| Compound | Space group | Case | Method | Remark | Result |
|---|---|---|---|---|---|
| SnSi3Ge4 | Amm2 | -1.2% uniaxial strain along [010] | GFN1-xTB (tight binding) | - | energy relative to the unstrained structure 0.975 meV per atom; uniaxial stress (tension positive) -1.101 GPa |
| cubic Mg4N | No. 221 | - | PBE+D2 | without LO-TO splitting | ω_max(Γ) 453 cm^-1 |